compound  space group  system  theory  share of the lattice thermal conductivity that is tunnelling between modes at 300 K by the Boltzmann equation in a learned potential [%]  share of the heat-carrying phonons' scattering that is by four-phonon collisions at 300 K by the Boltzmann equation in a learned potential [%]  free path beyond which half of the heat is carried at 300 K by the Boltzmann equation in a learned potential [nm]  lattice thermal conductivity along a at 300 K by the Boltzmann equation in a learned potential [W/(m K)]  lattice thermal conductivity along b at 300 K by the Boltzmann equation in a learned potential [W/(m K)]  lattice thermal conductivity along c at 300 K by the Boltzmann equation in a learned potential [W/(m K)]  experiment
ScO2H  Pnma, No. 62  temperature: 300  Boltzmann equation in PET-MAD, on a structure that the potential relaxed and DFT didn't  2.55  6.3  29.6  9.07  10.90  23.73  -
YAlO3  P6_3cm, No. 185  temperature: 300, grain: 20  Boltzmann equation in PET-MAD, on a structure that the potential relaxed and DFT didn't  8.73  3.9  27.1  7.25  7.25  11.38  YAlO3 (orthorhombic, Pnma): thermal conductivity 11 W/(m K), thermal conductivity 11 W/(m K) (single crystal, 300 K, undoped)
TiTaRu4AlGe  P4/mmm, No. 123  temperature: 300  Boltzmann equation in PET-MAD, on a structure that the potential relaxed and DFT didn't  0.93  6.9  34.0  18.94  18.94  17.00  -
Sr2CdSb2  Cmc2_1, No. 36  temperature: 300  Boltzmann equation in PET-MAD, on a structure that the potential relaxed and DFT didn't  15.17  6.8  12.6  1.37  0.74  0.93  -
AgSbO3  F-43m  temperature: 300  Boltzmann equation in PET-MAD, on a structure that the potential relaxed and DFT didn't  40.00  16.1  1.7  1.70  1.70  1.70  -
CsInSb3P  Pnma, No. 62  temperature: 300  Boltzmann equation in PET-MAD, on a structure that the potential relaxed and DFT didn't  5.84  14.1  14.3  0.65  2.74  0.61  -
ZnBe3Te4  I-42m  temperature: 300  Boltzmann equation in PET-MAD, on a structure that the potential relaxed and DFT didn't  0.31  7.5  210.9  23.92  23.92  20.94  -
ZnPtS2  P4_2/mmc, No. 131  temperature: 300  Boltzmann equation in PET-MAD, on a structure that the potential relaxed and DFT didn't  0.45  14.9  135.5  37.36  37.36  16.47  -
ZnGa3GeP5  P1, No. 1  temperature: 300  Boltzmann equation in PET-MAD, on a structure that the potential relaxed and DFT didn't  0.00  11.0  428.0  51.21  49.72  50.39  -
BaCu6O4  P2/c, No. 13  temperature: 300  Boltzmann equation in PET-MAD, on a structure that the potential relaxed and DFT didn't  32.22  14.2  10.9  0.97  1.00  1.19  -
Be2AlAsTe2  P3m1, No. 156  temperature: 300, grain: 20  Boltzmann equation in PET-MAD, on a structure that the potential relaxed and DFT didn't  0.19  9.6  165.3  53.24  53.24  38.60  -
LiFeO2  R-3m  temperature: 300  Boltzmann equation in PET-OMat, on a structure that the potential relaxed and DFT didn't  5.96  15.9  10.9  8.19  8.19  3.64  -